Q: What does r2SCAN give for AuLaNiSi2 in #119?
A: The bulk modulus B is 125 GPa.

Task: estimate the r2SCAN with spin–orbit coupling result for CoGeLa in #129.
Answer: orbital contribution to the La magnetic moment with spins oriented along [1 −1 0.21] -0.005 Bohr magnetons, orbital contribution to the Co magnetic moment with spins oriented along [1 −1 0.21] 0.069 Bohr magnetons, orbital moment μ_L of La with magnetisation parallel to [110] -0.006 Bohr magnetons and orbital moment μ_L of Co with magnetisation parallel to [110] 0.070 Bohr magnetons